At the r²SCAN+SOC level, yttrium metaborate (Ibam) (biaxial ε_∥ = +1.2%, (100) plane) shows a hole eff. mass (directional harmonic avg.) of 2.186 mₑ, an E_strained − E_unstrained of 3.564 meV/atom and a mean in-plane stress (negative in compression) of 4.746 GPa.
According to DFT (PBEsol), hafnium titanate (P-4m2) (P = 6 GPa) (remark: doubtful) has a hole eff. mass (directional harmonic avg.) of 1.105 mₑ.
According to DFT (LDA), Zn3HgS4 (P3m1) (biaxial ε_∥ = +0.75%, (0001) plane) has a hole eff. mass (directional harmonic avg.) of 0.333 mₑ.
According to PBE+D3, strontium lanthanum gallate (I4mm) (under biaxial strain of +1.5% in the (110) plane, other dimensions fixed) (remark: doubtful) has a hole eff. mass (directional harmonic avg.) of 2.609 mₑ.
At the DFT (PBEsol) level, InGa3Al2P2As4 (P1) (-1% uniaxial strain along [100]) shows a hole eff. mass (directional harmonic avg.) of 0.179 mₑ, an E_strained − E_unstrained of 0.765 meV/atom and a uniaxial stress (+ tensile, − compressive) of -1.076 GPa.
At the WC level, SnGeSi2O8 (Amm2) shows a hole eff. mass (directional harmonic avg.) of 1.466 mₑ.
At the TPSS level, NaI (Fm-3m) (-1% biaxial strain in the (111) plane) shows a hole eff. mass (directional harmonic avg.) of 0.798 mₑ, an E_strained − E_unstrained of 0.868 meV/atom and a mean in-plane stress (negative in compression) of -0.301 GPa.
At the DFT (PBE) level, Al3BiO6 (R3) shows a hole eff. mass (directional harmonic avg.) of 1.894 mₑ.
According to DFT (PBEsol), AlScN2 (C2/m) has a hole eff. mass (directional harmonic avg.) of 0.411 mₑ.
At the PBE+D3(BJ) level, MoSeTe (P-6m2) shows a hole eff. mass (directional harmonic avg.) of 0.787 mₑ.
Experimentally, unstrained InP (F-43m) has a hole mass of 0.6 m_e (300 K). At the PBE+D4 level, zinc blende indium phosphide (biaxial ε_∥ = -1%, (001) plane) shows a hole eff. mass (directional harmonic avg.) of 0.127 mₑ, an E_strained − E_unstrained of 1.398 meV/atom and a mean in-plane stress (negative in compression) of -0.879 GPa.
At the DFT (PBE) level, GaAl2Y3O9 (P-3m1) shows a hole eff. mass (directional harmonic avg.) of 0.762 mₑ.
According to DFT (PBEsol), SnSi4Ge5 (I-4) (-1.6% uniaxial strain along [001]) (remark: doubtful: the gap is so narrow that the bands may be inverted) has a hole eff. mass (directional harmonic avg.) of 0.124 mₑ.
Experiment gives RbI (Fm-3m) at ambient pressure a melting point of 911 K. At the DFT (r2SCAN) level, rock-salt RbI (Fm-3m) (at 1.5 GPa) shows a hole eff. mass (directional harmonic avg.) of 1.030 mₑ and a melting point of 1069 K.
At the DFT (PBEsol) level, VBi2AsO8 (I-4) shows a hole eff. mass (directional harmonic avg.) of 1.190 mₑ.
According to PBEsol+D3, ZnCdS2 (P3m1) has a hole eff. mass (directional harmonic avg.) of 0.443 mₑ.
At the DFT (PBEsol) level, K2Na3Ag3Se4 (Cm) (remark: doubtful) shows a hole eff. mass (directional harmonic avg.) of 0.827 mₑ.
According to DFT (PBE), AlGaN2 (P3m1) (under biaxial strain of +1.5% in the (11-20) plane, other dimensions fixed) has a hole eff. mass (directional harmonic avg.) of 0.591 mₑ, an E_strained − E_unstrained of 6.597 meV/atom and a mean in-plane stress (negative in compression) of 6.283 GPa.
According to DFT (r2SCAN), LuScSi2O7 (C2) has a hole eff. mass (directional harmonic avg.) of 3.109 mₑ.
According to DFT (r2SCAN), AlNO4 (P3_121) (sheared by +3% between the [0001] and [1-100] axes) (remark: doubtful) has a hole eff. mass (directional harmonic avg.) of 6.033 mₑ.
According to DFT (PBEsol), sodium hexachlorostannate(IV) (Fm-3m) (remark: doubtful) has a hole eff. mass (directional harmonic avg.) of 1.292 mₑ.
According to DFT (PBEsol), Zr3HfS8 (P-42m) (remark: doubtful) has a hole eff. mass (directional harmonic avg.) of 0.679 mₑ.
According to MS2, Mo3WS4Te4 (Pm) (biaxial ε_∥ = -3%, (001) plane) has a hole eff. mass (directional harmonic avg.) of 2.105 mₑ.
According to DFT (PBEsol), rock salt strontium telluride (biaxial ε_∥ = -1.6%, (001) plane) has a hole eff. mass (directional harmonic avg.) of 0.321 mₑ, an E_strained − E_unstrained of 5.796 meV/atom and a mean in-plane stress (negative in compression) of -1.700 GPa.
According to DFT (PBEsol), Ti2SrPbO6 (Fm-3m) (remark: doubtful) has a hole eff. mass (directional harmonic avg.) of 1.354 mₑ.
According to DFT (r2SCAN), Pb2AlTaO6 (P4/mmm) has a hole eff. mass (directional harmonic avg.) of 0.507 mₑ.
According to optB88-vdW, In3GaO6 (Pm) (uniaxial strain ε = +2% along [100]) (remark: doubtful) has a hole eff. mass (directional harmonic avg.) of 2.059 mₑ.
At the SCAN level, W4S5Se3 (Pm) (biaxial ε_∥ = +3%, (001) plane) shows a hole eff. mass (directional harmonic avg.) of 0.648 mₑ.
According to r²SCAN+D3(BJ), hieratite (potassium fluorosilicate) (uniaxial strain ε = -1.6% along [001]) (remark: doubtful) has a hole eff. mass (directional harmonic avg.) of 6.256 mₑ.
According to DFT (PBEsol), ZrTi2HfO8 (Pmm2) (sheared by +3.6% between the [010] and [001] axes) has a hole eff. mass (directional harmonic avg.) of 1.716 mₑ, an E_strained − E_unstrained of 1.442 meV/atom and a shear stress τ of 1.038 GPa.
According to rev-vdW-DF2, HfSnO3 (R-3) (biaxial ε_∥ = +1.5%, (0001) plane) has a hole eff. mass (directional harmonic avg.) of 0.615 mₑ, an E_strained − E_unstrained of 4.617 meV/atom and a mean in-plane stress (negative in compression) of 2.901 GPa.
At the PBE+D3 level, In2GaAlO6 (R3) (at 4 GPa) shows a hole eff. mass (directional harmonic avg.) of 1.961 mₑ.